DFT results

* NiCu2Sn4 in R-3m: MACE-MPA-0 (machine-learned potential) shear modulus (Hill average) 27.08 GPa, Young's modulus (Hill average) 72.12 GPa, elastic constant C11 102.4 GPa, elastic constant C12 57.87 GPa, elastic constant C13 53.07 GPa, elastic constant C33 110.5 GPa
* Hf$_5$Au in C2/m: PET-MAD-S 1.6 (machine-learned potential) shear modulus (Hill average) 37.09 GPa, Young's modulus (Hill average) 99.15 GPa, Poisson's ratio (Hill average) 0.337, longitudinal speed of sound in a polycrystal 3.258 km/s, transverse speed of sound in a polycrystal 1.617 km/s, elastic Debye temperature 195.1 K